Calculated properties

SiH3OC(CH3)(CHC(CH3)(O)) adsorbed on the Co (0001) facet by r²SCAN+rVV10//rev-vdW-DF2 (remark: the same calculation in rev-vdW-DF2 missed its lab check on binding energies; a lower, chelated state may have been missed; some starts fell apart, so it may be short-lived) → harmonic-oscillator adsorption free energy at 10 Pa, 200 °C 0.10 eV, harmonic-oscillator adsorption free energy at 10 Pa, 300 °C 0.36 eV, harmonic-oscillator adsorption free energy at 10 Pa, 400 °C 0.62 eV
CH3/CoSi2(110) with mixed Co/Si termination by optB88-vdW//rev-vdW-DF2 (remark: the same calculation in rev-vdW-DF2 missed its lab check on binding energies) → harmonic-oscillator adsorption free energy at 10 Pa, 200 °C -1.02 eV, harmonic-oscillator adsorption free energy at 10 Pa, 300 °C -0.78 eV, harmonic-oscillator adsorption free energy at 10 Pa, 400 °C -0.54 eV